First-principles data

[HSE06 with spin-orbit coupling where it matters, over all directions] Ag₂CdSiO₄ (space group I4̄, tetragonal): me* = 0.35 m_e
[r²SCAN, without spin-orbit coupling, over all directions] P2-type sodium cobalt oxide: me* = 1.27 m_e
[r²SCAN, without spin-orbit coupling, over all directions] ordered Mg₀.₂₅Cd₀.₅Zn₀.₂₅Te (space group I4̄, tetragonal): me* = 0.14 m_e
[r²SCAN+rVV10] Lu3AlO6 (space group R-3): me* = 0.41 m_e